According to r2SCAN+rVV10//rev-vdW-DF2, *SiCl3N(CH3)2 → *SiCl2N(CH3)2 + *Cl on Mo3Si(110) (Si-terminated) (remark: not checked against measurements; an adsorbed state has a lower form, perhaps behind a barrier) has a reaction energy (each species adsorbed separately) of -1.03 eV.

According to r2SCAN+rVV10, Hf0.5Zr0.5O2 (polar orthorhombic Pca2₁) doped with Gd on 6.25% of the cation sublattice and charge-balanced by vacancies on 1.56% of O sites (film orientation (111), +3% biaxial strain, Hf15Zr15Gd2O63 simulation cell, one quasi-random structure) (remark: not checked against measurements) has a mean static permittivity (at fixed strain) of 30.0, a static permittivity normal to the film (at fixed strain) of 28.6, a mean optical permittivity of 4.81, a static permittivity along the long axis a (at fixed strain) of 21.8, a static permittivity along b (at fixed strain) of 30.6 and a static permittivity along the polar axis c (at fixed strain) of 37.7.

According to ωB97M-V/SMD//B3LYP-D4, the fourth transition state in the aqueous cleavage of the Si-N bond of Si(NH2)(OH)2-NHSiH3 (a cluster model of silicon nitride) by acid hydrolysis with H3O⁺ (3 further explicit waters, etchant at 1 mol/L, associative path; at this point: Si-N breaks) has a Si-N Wiberg bond order (bond to the leaving group) of 0.09, an intrinsic atomic orbital charge on the central Si of 1.91 e and an intrinsic atomic orbital charge on the leaving N of -1.01 e.

At the PBEsol + Landauer transport level, the Σ53 (6-41)[11-2] symmetric tilt grain boundary in fcc Rh (remark: the same calculation in r2SCAN missed its lab check) shows a specific resistance of 0.351 fΩ m², a mean electron reflection probability of 44.9 % and a Landauer conductance per area of 1.278 ×10¹⁵ S/m².

According to DFT (PBEsol), Nb_6 cluster on monolayer MoS2 (adsorption only, no surface reaction) (remark: the same calculation in r2SCAN+rVV10 missed its lab check) has an energy of the heaped or upright form less the flat-lying form of -2.09 eV.

According to transition-state theory on HSE06-D3(BJ)//r2SCAN+rVV10, the reaction Ru(tmm)(CO)3 → C7H5O3Ru* + H* (by C-H scission, and then H2O leaves to the gas; Ru(tmm)(CO)3 = tricarbonyl(trimethylenemethane)ruthenium) at a full inhibitor layer of acetic acid (bound by AcOH + OH* → C2H3O2* + H2O; 5.7 per nm²), less one molecule per cell, on wurtzite CoO(0001) with 5.7 bridging OH per nm² (a model of native cobalt oxide) (supercell area 1.40 nm², p_gas = 10 Pa) (remark: not checked against measurements; from a constrained structure, not a true saddle; the highest top is that of the by-product's leaving; the true top may be higher; with estimated vibrations) has a log10 of the rate constant of the reaction from the adsorbed state in s⁻¹ (250 °C) of -7.3.

At the HSE06 hybrid DFT level, a Cr-on-Si substitution in 4H-SiC (lowest-energy configuration for each charge state) (remark: its two charges lie on unlike sites or axes; not checked against measurements) shows a transition level above the valence band top at a hydrostatic volume change of -1.5% (+1/0) of 0.089 eV, a transition level above the valence band top at a hydrostatic volume change of +1.5% (+1/0) of 0.008 eV, a transition level above the valence band top at -2% biaxial strain in the (001) plane (+1/0) of 0.083 eV and a transition level above the valence band top at -1% strain under uniaxial stress along [100] in the most favourable orientation (+1/0) of 0.011 eV.

According to ωB97M-V/SMD//B3LYP-D4, H2PO4⁻ attack on a Si(OH)2F-OSi(OH)3 cluster representing SiO2 with Si–O bond rupture in aqueous medium (plus 3 explicit H2O, etchant conc. 1 M, proceeding associatively) (remark: this method missed its lab check) has a Gibbs energy barrier at 25 °C (largest rise from the reactants or any minimum reached first) of 50.3 kJ/mol, a log10 of the Eyring rate per bond in s⁻¹ (25 °C, 1 mol/L of etchant) of 4.0 and a log10 of the second-order Eyring rate constant per bond in L mol⁻¹ s⁻¹ (25 °C, dilute limit) of 7.1.

According to ωB97M-V//PBE0-D3(BJ), the gas-phase reaction Ga(NEt2)3 + H2S → Ga(NEt2)2(SH) + HNEt2 (remark: not checked against measurements) has a reaction enthalpy at 298 K of -59.2 kJ/mol, a Gibbs energy of reaction at 298 K and 1 bar of -71 kJ/mol, a Gibbs energy of reaction at 500 K and 1 bar of -80 kJ/mol and a Gibbs energy of reaction at 700 K and 1 bar of -89 kJ/mol.

According to PBEsol + Boltzmann transport with a constant mean free path, orthorhombic Zr2Ni3Si4 (zirconium nickel silicide) (No. 64) (structure optimized with r2SCAN, axes chosen so that b > c > a) (remark: the same calculation in r2SCAN missed its lab check; a component's sign depends on the scattering that is assumed; so anisotropic that a polycrystal's value can lie far from the mean) has an ordinary weak-field Hall coefficient at 295 K (negative if electron-like) (field along a) of 6.60 ×10⁻¹⁰ m³/C, an ordinary weak-field Hall coefficient at 295 K (negative if electron-like) (field along b) of 2.36 ×10⁻¹⁰ m³/C, an ordinary weak-field Hall coefficient at 295 K (negative if electron-like) (field along c) of -0.758 ×10⁻¹⁰ m³/C and an ordinary weak-field Hall coefficient at 295 K (negative if electron-like) (averaged over directions) of 2.73 ×10⁻¹⁰ m³/C.

At the PBE0-D3(BJ)//ωB97X-D3(BJ) level, the gas-phase ion-pair formation e⁻ + TaMeCl3 → TaMeCl2⁺ + Cl⁻ + e⁻ (remark: not checked against measurements) shows a thermochemical threshold energy at 0 K of 8.21 eV.

At the harmonic transition-state theory on r2SCAN+rVV10//rev-vdW-DF2 level, the dissociation step *Ni(PF3)3 → *Ni(PF3)2 + *PF3 on the (110) facet of NiAl terminated by both Al and Ni (remark: the same calculation in rev-vdW-DF2 missed its lab check on barriers; an earlier saddle may be higher) shows a log10 of the forward rate constant in s⁻¹ (200 °C) of 10.2, a log10 of the forward rate constant in s⁻¹ (300 °C) of 10.6, a log10 of the forward rate constant in s⁻¹ (400 °C) of 10.9 and a log10 of the backward rate constant in s⁻¹ (300 °C, per site at unit coverages) of 7.1.